LDA run on Pd3Ni (C2/c, No. 15) finished: density of states within about 0.2 eV of the Fermi level = 1.765 states/eV per atom, spin polarisation near the Fermi level = -51.66 %, largest spin moment on one atom = 0.867 μB
PBE+D3(BJ) run on Mo2ReS5Se (Cm, No. 8), sheet, 1-layer-thick film finished: mean distance to the nearest neighbour = 2.395 Å, height between the outermost atoms = 3.261 Å, lattice constant a = 3.155 Å, lattice constant b = 16.71 Å